PET-OMat-S (machine-learned potential) predicts that tetragonal CGe$_{13}$ (I$\bar{4}$m2, #119) has a lowest optical phonon at the zone centre (negative if imaginary) of 47.68 cm⁻¹.
rMS-RPBEl gives hexagonal Ge$_{2}$Nb$_{3}$SiW$_{3}$ (P$\bar{6}$2m, #189) a density of states within about 0.2 eV of the Fermi level of 0.355 states/eV per atom.
r2SCAN meta-GGA predicts that Rb2TiBr6 (I4/m) has a lowest optical phonon at the zone centre (negative if imaginary) of 18.64 cm⁻¹, a mean electronic relative permittivity of 3.711 and a long-wavelength refractive index (mean over directions) of 1.926.
HISS+SOC gives monoclinic As$_{2}$Bi$_{6}$La$_{3}$Sb (C2/m, #12) ((010) plane strained biaxially by +1%) a density of states within about 0.4 eV of the Fermi level of 0.508 states/eV per atom.
DFT (PBEsol) gives rhombohedral Be$_{3}$MgSeTe$_{3}$ (R3m, #160) an elastic constant C13 of 28.34 GPa, an elastic constant C33 of 123.8 GPa, an elastic constant C44 of 18.54 GPa, a Poisson's ratio (Hill average) of 0.287, a longitudinal speed of sound in a polycrystal of 4.423 km/s and a transverse speed of sound in a polycrystal of 2.417 km/s.
SCAN predicts that tetragonal SiTaV (P4/nmm, #129) has an energy of formation of -0.2 eV/atom.
r2SCAN meta-GGA predicts that cubic AlCoNiTi (F$\bar{4}$3m, #216) (remark: doubtful: a missing or small moment may come from starting with too little spin, or none) has a density of states within about 0.2 eV of the Fermi level of 0.879 states/eV per atom and a mean Fermi velocity of 2.751 10⁵ m/s.
HSEsol predicts that orthorhombic GaNb (Cmcm, #63) has a volume of 16 Å³/atom.
r2SCAN meta-GGA predicts that tetragonal CoCuNi (P4mm, #99) has a lowest optical phonon at the zone centre (negative if imaginary) of 98.96 cm⁻¹.
DFT-LDA predicts that tetragonal CdPd$_{2}$Pt (P4/mmm, #123) has a lowest optical phonon at the zone centre (negative if imaginary) of 123.7 cm⁻¹.
r2SCAN meta-GGA gives cubic Al$_{2}$La$_{6}$O (Fm$\bar{3}$m, #225) (+1.5% [110] uniaxial strain) a calculated band gap of 0.0 eV.
r2SCAN+rVV10 gives triclinic BaBr$_{8}$Pb$_{2}$Sr (P$\bar{1}$, #2) a density of 4.781 g/cm³, a mean distance to the nearest neighbour of 3.051 Å, a lattice constant a of 7.635 Å, a lattice constant b of 7.648 Å, a lattice constant c of 9.149 Å and a mean distance from Sr to its 6 nearest neighbours of 3.056 Å.
r2SCAN meta-GGA gives tetragonal Ga$_{3}$N$_{4}$Y (I$\bar{4}$2m, #121) (fixed InGa$_{3}$N$_{4}$ cell) a static permittivity of 11.
rev-vdW-DF2 predicts that 2Ha-Se$_{2}$Ta (+1.6% [1$\bar{1}$00] uniaxial strain) has a density of states within about 0.2 eV of the Fermi level of 0.838 states/eV per atom, an energy relative to the unstrained cell of 2.371 meV/atom and a uniaxial stress, positive in tension of 2.142 GPa.
DFT (PBEsol) predicts that orthorhombic C$_{2}$Co$_{3}$Cr$_{2}$FeGa$_{2}$ (Fmmm, #69) has a calculated band gap of 0.0 eV.
r2SCAN+SOC gives monoclinic C$_{3}$Ca$_{2}$ (C2/m, #12) a calculated smallest direct gap of 1.508 eV.